Computed values

* BiSb3S2Se2Te2 in Cm, No. 8: rev-vdW-DF2 ΔE_mix vs. C2/m Sb2SSeTe and C2/m Bi2SSeTe -1.846 meV atom⁻¹